methyl-functionalized amorphous SiO2 (model of SiOCH) with 2.8 Si-CH3/nm² and 1.4 OH/nm², isopropoxodimethylaluminium adsorbed, in-plane cell area 1.45 nm² by rev-vdW-DF2//r2SCAN+rVV10 (remark: not checked against measurements; one patch of a glass that a learned potential made; the slab may have a lower form) => molecular adsorption energy (negative if bound) -1.03 eV
clean W(110) surface, Mo(CO)6 adsorbed on a full inhibitor layer of CF3COOH (bound by CF3COOH → C2OF3* + O* + ½ H2; 3.4 per nm²), less one molecule per cell,, in-plane cell area 1.48 nm² by optB88-vdW//r2SCAN+rVV10 (remark: not checked against measurements; the adsorbed precursor has a lower state, perhaps behind a barrier) => molecular adsorption energy (negative if bound) -0.99 eV
bare Ru(0001), bis(ethylcyclopentadienyl)ruthenium adsorbed on a full inhibitor layer of 1,2,4-triazole (bound by triazole → C2H3N3*; 3.8 per nm²), less one molecule per cell,, 1.57 nm² cell by r2SCAN+rVV10 (remark: not checked against measurements) => molecular adsorption energy (negative if bound) -1.07 eV
amorphous Si3N4 with 4.3 NH2 and 4.3 NH per nm², WF6 adsorbed on a full inhibitor layer of acetylacetone (enol) (bound by Hacac + NH2* → C5H7O2* + NH3; 3.4 per nm²), 1.16 nm² cell by rev-vdW-DF2//r2SCAN+rVV10 (remark: not checked against measurements; its electronic state is in doubt; one patch of a glass that a learned potential made; the slab has a lower form) => molecular adsorption energy (negative if bound) -0.29 eV